Simulation summary

According to r²SCAN, monoclinic Hf8Sb2As (C2/m) has a DOS at EF with SOC of 0.63 per eV per atom.
According to r²SCAN, monoclinic PtAgAu (C2/m) has a R(450 nm) of 57 %, a R(550 nm) of 62 %, a R(633 nm) of 63 % and a R(650 nm) of 63 %.
At the r²SCAN level, hexagonal Sc3PtAl3Sn2 (P-62m) shows a shortest Pt–Al distance of 2.61 Å, a shortest Al–Sn distance of 2.78 Å and a shortest Sc–Pt distance of 2.78 Å.
At the r²SCAN level, Fr3TeF8 (I-42m) shows a Te-projected spin moment magnitude from a calculation with spin-orbit coupling of 0.17 Bohr magnetons.
According to r2SCAN shifted to the HSE06 gap, orthorhombic KNa2ZnF5 (Immm) has a n(0) of 1.39, an ε_inf of 1.93, an optical constant n at 589 nm of 1.40, a zero-frequency electronic birefringence Δn(0) of 0.011, a birefringence at a wavelength of 589 nm of 0.011 and an Abbe number of 97.
According to r²SCAN, tetragonal SrMgIn2Ga (I-4m2) has a shortest In–Ga distance of 2.85 Å, a shortest Mg–In distance of 2.85 Å and a shortest Sr–In distance of 3.54 Å.
At the r²SCAN level, orthorhombic Pt8GaAl2 (Immm) shows an average QTAIM charge of Pt of -0.68 e, an average QTAIM charge of Ga of 0.99 e and an average QTAIM charge of Al of 2.23 e.
At the r²SCAN level, tetragonal Co5Zn4 (I4/mmm) shows a bare Drude plasma energy of 5.73 eV, a lowest bulk plasmon energy of 14.17 eV, a Q_LSP (−ε′/ε″) at 633 nm of 0.38, a solar absorptivity of the opaque material of 35 %, a daylight transmission at 10 nm thickness of 28 % and a hyperbolic spectral bandwidth Δ(ħω) of 0.00 eV.
At the r2SCAN+rVV10 level, rhombohedral SrLaRh (R-3m) shows a La 5d orbital occupancy per atom of 2.1, a La 5d-band center vs. EF (occupied states) of -1.96 eV, a La 4f orbital occupancy per atom of 0.2, a La 4f-band center vs. EF (occupied states) of -2.21 eV, a Rh 4d orbital occupancy per atom of 8.6 and a Rh 4d-band center vs. EF (occupied states) of -2.37 eV.
At the r²SCAN level, α-Na2PtO3 shows an effective mass of electrons of 1.90 m_0.
At the HSE06 level, orthorhombic Rb4(O2)3 (Fdd2) shows a calculated band gap in one spin channel of 4.83 eV.
According to r²SCAN, rhombohedral BaPt3In4 (R-3m) has an electric field gradient Vzz at Ba of -5.54 ×10²¹ V/m², an electric field gradient asymmetry η at the barium nucleus of 0.00, a Ba quadrupolar coupling magnitude of 31.6 MHz and a frequency of the uppermost Ba NQR line of 15.8 MHz.